Simulation summary

Crystal; Space group; Case; Functional; Remark; Result
p(2×2) asymmetric-dimer reconstruction of clean Si(100); -; "surface Si atom (bonded to 3 Si, and to C of the adsorbate; 0.2 Å below the adsorbate-free surface's top heavy atom) beside reacted AlMe3 (split into C2H6Al (on Si) and CH3 (on Si)), coverage = 0.85/nm2"; r2SCAN on r2SCAN+rVV10 geometries; other products may be lower; "Bader charge on Si in the ground state 0.87 e; Bader charge of Si with the core hole (hole charge included) -0.60 e"
α-quartz SiO2; P3221; Sn on Si's site next to interstitial O, charge 0; r2SCAN meta-GGA; -; "Si Bader charge (one atom, 3.0 Å from the defect center) 3.22 e; O Bader charge (one atom, 3.0 Å from the defect center) -1.61 e; O Bader charge (one atom, 3.1 Å from the defect center) -1.61 e; O Bader charge (one atom, 3.2 Å from the defect center) -1.61 e; O Bader charge (one atom, 3.5 Å from the defect center) -1.61 e; Si Bader charge (one atom, 3.6 Å from the defect center) 3.23 e"
a-Si3N4 with 4.3 NH2 sites and 4.3 NH sites per nm² of surface; -; "surface Si atom (bonded to 4 N, and to O of the adsorbate; 1.7 Å below the adsorbate-free surface's top heavy atom) beside intact adsorbed Hf(OMe)4, coverage = 0.86/nm2"; r2SCAN on r2SCAN+rVV10 geometries; "one small patch, and a learned potential made the glass; the surface is metastable, as it has a lower form"; "Bader charge on Si in the ground state 3.08 e; Bader charge of Si with the core hole (hole charge included) 2.93 e"